Computed values

Compound, Functional, Remark, "E_th (thermochemical, 0 K) [eV]"
gas-phase dissociative ionization e⁻ + MnCp(CO)(PH3) → Mn(CO)(PH3)⁺ + Cp + 2 e⁻, ωB97M-V//ωB97X-D3(BJ), not checked against measurements; a ground state's spin is unsure, 9.12